{"compound": "Mo in place of Ni at the Σ = 9 (221) symmetric tilt grain boundary (tilt axis [1-10]) in CsCl-type NiAl", "system": "solute swapped for a Ni atom 1.3 Å from the plane of the boundary, one per 0.74 nm² of boundary area", "method": "DFT (r2SCAN)", "remark": "not checked against measurements", "ΔE_seg from a substitutional site in bulk NiAl (negative = attractive) [eV]": 0.64}